Computed values

compound	space group	functional	result	expt.
Nb3LiO8	P21/c	r²SCAN	density 4.99 g/cm³; energy above competing phases -14 meV/atom; cohesive energy 6.50 eV/atom	-
Al6Ga6MgSm4	Im-3m	r²SCAN	density 5.91 g/cm³; energy above competing phases 33 meV/atom; states at Fermi level 0.40 per eV per atom	-
Fe5Ni3	Cmmm	r²SCAN	density 8.26 g/cm³; energy above competing phases 37 meV/atom; cohesive energy 4.71 eV/atom; states at Fermi level 0.65 per eV per atom	-
Be5Cu5Pd2	P4/nmm	r²SCAN	density 7.60 g/cm³; energy above competing phases 21 meV/atom; cohesive energy 4.12 eV/atom; states at Fermi level 0.30 per eV per atom	-
Hf3P4	I-43d	r²SCAN	density 9.13 g/cm³; energy above competing phases 156 meV/atom; cohesive energy 5.76 eV/atom; states at Fermi level 0.10 per eV per atom	-
GaInCs2Te4	C2/c	r2SCAN+rVV10	density 4.88 g/cm³; energy above competing phases 3 meV/atom; cohesive energy 3.06 eV/atom	-
W3Si2O12	C2/c	r2SCAN+U	density 4.94 g/cm³; energy above competing phases 76 meV/atom	-
Al3Ga3Zn	R3	r²SCAN	density 5.16 g/cm³; energy above competing phases 93 meV/atom; cohesive energy 2.87 eV/atom; states at Fermi level 0.34 per eV per atom	-
MgPo	R-3m	r2SCAN+rVV10	density 6.81 g/cm³; energy above competing phases 19 meV/atom; cohesive energy 2.84 eV/atom	MgPo (NiAs type, P63/mmc): density = 6.7 g/cm³ (calculated from lattice parameters)
Tl2O	P63mc	rev-vdW-DF2	density 10.00 g/cm³; energy above competing phases -86 meV/atom	Tl2O (rhombohedral, R-3m): density = 10.36 g/cm³
Cs3AsTe3	P213	r2SCAN+rVV10	density 4.17 g/cm³; energy above competing phases 38 meV/atom; cohesive energy 2.76 eV/atom	-
Pd2Ag11Zn7	P4/mmm	PBEsol	density 10.03 g/cm³; states at Fermi level 0.33 per eV per atom	-
In2Ba3Ge4	P31m	r²SCAN	density 5.64 g/cm³; energy above competing phases 38 meV/atom; cohesive energy 3.54 eV/atom; states at Fermi level 0.39 per eV per atom	-
ZrBa2Rb2Sb2Te2	C2/c	r²SCAN	density 4.03 g/cm³; energy above competing phases 146 meV/atom; cohesive energy 3.50 eV/atom	-
Cu6TiGeTa6O22	R-3	r2SCAN+U	density 7.93 g/cm³; energy above competing phases 20 meV/atom	-
Nb2ZrC3	C2/m	r²SCAN	density 7.35 g/cm³; energy above competing phases 8 meV/atom; cohesive energy 7.67 eV/atom; states at Fermi level 0.29 per eV per atom	-
Tc4Mo3Ta	Im-3m	PBEsol	density 11.94 g/cm³; energy above competing phases 84 meV/atom; states at Fermi level 0.94 per eV per atom	-
Ta8Ag7NaO24	R3	r²SCAN	density 8.02 g/cm³; energy above competing phases 26 meV/atom; cohesive energy 6.11 eV/atom	-
TlEr2TaW2O12	C2/c	PBE0	density 5.82 g/cm³	-
In2AgCa6	P42/mnm	r²SCAN	density 3.39 g/cm³; energy above competing phases 15 meV/atom; cohesive energy 2.63 eV/atom; states at Fermi level 0.32 per eV per atom	-
PbMgNa	P4/nmm	r²SCAN	density 5.05 g/cm³; energy above competing phases 12 meV/atom; cohesive energy 2.09 eV/atom; states at Fermi level 0.39 per eV per atom	-
AlOs4Si3	R3	r²SCAN	density 13.46 g/cm³; energy above competing phases 31 meV/atom; cohesive energy 6.61 eV/atom; states at Fermi level 0.43 per eV per atom	-
NiPdRh2O6	R3	r2SCAN+U	density 7.43 g/cm³; energy above competing phases 74 meV/atom	-
KAsP2O7	P-1	r²SCAN	density 2.76 g/cm³; energy above competing phases 18 meV/atom; cohesive energy 4.88 eV/atom	-
Ga30Au5Y4Pr	P4/m	r²SCAN	density 7.73 g/cm³; energy above competing phases 40 meV/atom; states at Fermi level 0.19 per eV per atom	-
AlYLiB6	Pmma	r²SCAN	density 3.58 g/cm³; energy above competing phases 39 meV/atom; cohesive energy 5.58 eV/atom; states at Fermi level 0.14 per eV per atom	-
BiOCl	P4/ncc	r2SCAN+rVV10	density 6.94 g/cm³; energy above competing phases 36 meV/atom; cohesive energy 3.70 eV/atom	BiOCl (phase not stated): density = 7.72 g/cm³ (288 K, described as amorphous)
ZrMgNa2S4	P2/m	r²SCAN	density 3.00 g/cm³; energy above competing phases 11 meV/atom; cohesive energy 4.36 eV/atom	-
ZnHgSiSe4	I-4	r2SCAN+rVV10	density 5.70 g/cm³; energy above competing phases 11 meV/atom; cohesive energy 3.10 eV/atom	-
LiYSnTe3	Imm2	r2SCAN+rVV10	density 5.51 g/cm³; energy above competing phases 37 meV/atom; cohesive energy 3.90 eV/atom	-
InScO3	R-3	r²SCAN	density 5.65 g/cm³; energy above competing phases 37 meV/atom; cohesive energy 5.79 eV/atom	-
AuLaO2	P63/mmc	r²SCAN	density 7.88 g/cm³; cohesive energy 5.63 eV/atom	-